Computed values

wurtzite GaN (P63mc), Fe on Ga's site next to Mg on Ga's site, charge 0, spin 2, about Cs symmetry, nucleus: Mg with 4 N at 2.02 to 2.14 Å, part of the defect, 3.15 Å from the atom with the most spin; HSE (remark: the isotropic part lacks core polarization); principal ²⁵Mg hyperfine value (smallest in size) -0.72 MHz; principal ²⁵Mg hyperfine value (middle in size) -0.86 MHz; principal ²⁵Mg hyperfine value (largest in size) -1.17 MHz
MgO, complex formed by a N-for-O substitution and a Mg-site vacancy, charge +1, spin 1, about Cs symmetry, nucleus: Mg with 5 O at 1.94 to 2.16 Å and 1 N at 2.17 Å, 2.17 Å from the atom with the most spin; HSE (remark: the isotropic part lacks core polarization); principal ²⁵Mg hyperfine value (smallest in size) 0.05 MHz; principal ²⁵Mg hyperfine value (middle in size) 1.47 MHz; principal ²⁵Mg hyperfine value (largest in size) 1.74 MHz
AlN, complex formed by a Be-for-Al substitution and a Mg-for-Al substitution, charge 0, spin 1, about C1 symmetry, nucleus: Mg with 4 N at 1.99 to 2.21 Å, part of the defect, 3.8 Å from the atom with the most spin; HSE (remark: the isotropic part lacks core polarization); principal ²⁵Mg hyperfine value (smallest in size) -0.10 MHz; principal ²⁵Mg hyperfine value (middle in size) 3.25 MHz; principal ²⁵Mg hyperfine value (largest in size) 3.34 MHz
theta-Al<sub>2</sub>O<sub>3</sub> (C2/m), complex formed by a Mg-for-Al substitution and a N-for-O substitution, charge +1, spin 1/2, on the O site with 3 Al at a mean 1.83 Å and the Al site with 6 O at a mean 1.93 Å, about C1 symmetry, nucleus: Mg with 5 O at 1.94 to 2.08 Å, part of the defect, 2.75 Å from the atom with the most spin; HSE (remark: the isotropic part lacks core polarization); principal ²⁵Mg hyperfine value (smallest in size) 0.47 MHz; principal ²⁵Mg hyperfine value (middle in size) 0.49 MHz; principal ²⁵Mg hyperfine value (largest in size) -0.52 MHz